Computed values

hybrid DFT (HSE06) predicts that triclinic Cs₃K(TeO₃)₂ (space group P1̄, triclinic) has a computed direct gap Eg^dir of 4.66 eV.

r²SCAN+rVV10 gives the (010) surface of KTcO4 (space group Pbcn) an ionization potential of 7.87 eV.

DFT (r2SCAN) predicts that orthorhombic NiPdCuIn (011) (space group Pmmm, orthorhombic) (no spin) has a surface energy of 1.50 J m⁻².

DFT (r2SCAN) gives triclinic CsTlZnB₂O₅ (space group P1̄, triclinic) a ΔEf of -2.06 eV/atom.

RPA, on RPBE's structures gives hexagonal Pt₂Te (0001) (space group P6₃/mmc, hexagonal) a H adsorption energy (RPA) of -0.41 eV.

DFT (PBEsol) gives ScTc4Ge2 (space group Pnnm) a shear elastic modulus of 46 GPa and a tensile modulus of 129 GPa.

DFT (r2SCAN) predicts that monoclinic PdRuSbTe₃ (001) (space group P2₁, monoclinic) (slab: large) has a ΔE_OH* (r2SCAN) of 0.77 eV, a ΔE_OOH* (r2SCAN) of 3.90 eV and an OH adsorption energy minus OOH adsorption energy with the r2SCAN meta-GGA functional of -3.13 eV.

r²SCAN+rVV10 predicts that cubic perovskite BaNbO₃ (110) has a surface energy of 1.76 J m⁻².

r²SCAN+rVV10 gives orthorhombic Rb₂BeSe₂ (101) (space group Ibam, orthorhombic) a surface energy of 0.33 J m⁻².

DFT (r2SCAN) predicts that monoclinic Ag₂HgSiSe₂S₂ (100) (space group C2, monoclinic) has an ionization potential of 5.13 eV.

DFT (r2SCAN) predicts that hexagonal Y₃Sc₂Pt₃ (space group P6₃/mcm, hexagonal) has a magnetic moment per atom of 0.00 Bohr magnetons per atom.

DFT (r2SCAN) gives tetragonal Li₃Co₄Al₅ (space group P4/mmm, tetragonal) (remark: the magnetic order is undecided) a magnetic moment per atom of 0.00 Bohr magnetons per atom.

DFT (r2SCAN) predicts that hexagonal Sc₈Pt₂₄B (space group P6₃mc, hexagonal) has a shear elastic modulus of 84 GPa and a tensile modulus of 222 GPa.

r²SCAN+U+rVV10 predicts that the (010) surface of CuCrO4 (space group P-1) has an ionization potential of 7.83 eV.

r²SCAN+rVV10 predicts that tetragonal CuInSiSe₄ (space group I4̄, tetragonal) has a ΔEf of -0.53 eV/atom.

DFT (r2SCAN) predicts that triclinic Pb₁₅Zr₁₆PoO₄₈ (space group P1, triclinic) has an atomic volume of 14.6 Å^3/atom.